Computed values

RPBE on rescaled r2SCAN geometries predicts that a freestanding (0001) thin film (t = 1.11 nm) of molybdenum monophosphide in P-6m2 (7 atomic layers thick, Mo-terminated top and bottom, current in the [1-100] direction at 300 K) (remark: not checked against measurements) has a conductance per unit width in the ballistic limit (Fermi energy shifted by -0.2 eV) of 11.9 G₀/nm, a conductance per unit width in the ballistic limit (Fermi energy shifted by -0.1 eV) of 11.4 G₀/nm, a conductance per unit width in the ballistic limit (Fermi energy shifted by +0.1 eV) of 8.80 G₀/nm and a conductance per unit width in the ballistic limit (Fermi energy shifted by +0.2 eV) of 8.91 G₀/nm.

PBEsol on rescaled r2SCAN geometries gives a freestanding (100) thin film (t = 2.31 nm) of iridium in Fm-3m (12 monolayers, 300 K, transport along [011]) (remark: not checked against measurements) a conductance per unit width in the ballistic limit (Fermi energy shifted by -0.2 eV) of 47.0 G₀/nm, a conductance per unit width in the ballistic limit (Fermi energy shifted by -0.1 eV) of 46.8 G₀/nm, a conductance per unit width in the ballistic limit (Fermi energy shifted by +0.1 eV) of 50.8 G₀/nm and a conductance per unit width in the ballistic limit (Fermi energy shifted by +0.2 eV) of 50.7 G₀/nm.

PBEsol on rescaled r2SCAN geometries gives a freestanding (111) thin film (t = 0.18 nm) of molybdenum in Im-3m (2 monolayers, 300 K, transport along [1-21]) (remark: not checked against measurements; gapped, so only thermal carriers conduct and the value is very unsure) a ballistic conductance divided by width (Gb/W) of 0.000 G₀/nm, a ballistic conductance per unit cross-sectional area of 0.000 ×10¹⁵ S/m², a ballistic conductance per unit area relative to bulk of 0.000 and an electrical conductivity normalized to the bulk value for the same constant relaxation time of 0.000.

PBEsol + non-self-consistent spin-orbit coupling on rescaled r2SCAN geometries gives a freestanding (0001) thin film (t = 2.99 nm) of ruthenium metal in P6_3/mmc (14 monolayers, 300 K, transport along [1-100]) (remark: not checked against measurements) a conductance per unit width in the ballistic limit (Fermi energy shifted by -0.2 eV) of 55.5 G₀/nm, a conductance per unit width in the ballistic limit (Fermi energy shifted by -0.1 eV) of 55.2 G₀/nm, a conductance per unit width in the ballistic limit (Fermi energy shifted by +0.1 eV) of 57.2 G₀/nm and a conductance per unit width in the ballistic limit (Fermi energy shifted by +0.2 eV) of 57.4 G₀/nm.

PBEsol on rescaled r2SCAN geometries predicts that a freestanding (100) thin film (t = 0.72 nm) of copper in Fm-3m (4 monolayers, 300 K, transport along [011]) (remark: not checked against measurements) has a conductance per unit width in the ballistic limit (Fermi energy shifted by -0.2 eV) of 10.4 G₀/nm, a conductance per unit width in the ballistic limit (Fermi energy shifted by -0.1 eV) of 10.7 G₀/nm, a conductance per unit width in the ballistic limit (Fermi energy shifted by +0.1 eV) of 11.8 G₀/nm and a conductance per unit width in the ballistic limit (Fermi energy shifted by +0.2 eV) of 12.3 G₀/nm.

r²SCAN gives a free-standing 0.67 nm thick (110) film of Rh in Fm-3m (5 atomic layers, 300 K, current along [1-10]) (remark: not checked against measurements; magnetic here, unlike the bulk, perhaps spuriously; functionals differ widely on its moments) a conductance per unit width in the ballistic limit (Fermi energy shifted by -0.2 eV) of 15.3 G₀/nm, a conductance per unit width in the ballistic limit (Fermi energy shifted by -0.1 eV) of 14.4 G₀/nm, a conductance per unit width in the ballistic limit (Fermi energy shifted by +0.1 eV) of 13.6 G₀/nm and a conductance per unit width in the ballistic limit (Fermi energy shifted by +0.2 eV) of 14.6 G₀/nm.

r²SCAN predicts that a freestanding (100) thin film (t = 0.75 nm) of ruthenium monoaluminide in Pm-3m (5-atomic-layer slab, Al termination on both surfaces, ordered N overlayer adsorbed on the upper one at a coverage of 5.6 atoms/nm², 300 K, current ∥ [010]) (remark: not checked against measurements; the adsorbed layer is unstable against desorbing as molecules) has a ballistic conductance divided by width (Gb/W) of 6.55 G₀/nm, a ballistic conductance per unit cross-sectional area of 0.680 ×10¹⁵ S/m², a ballistic conductance per unit area relative to bulk of 0.537, an electrical conductivity normalized to the bulk value for the same constant relaxation time of 0.539 and a ballistic conductance normalised by that of the bare film for the same transport direction of 1.36.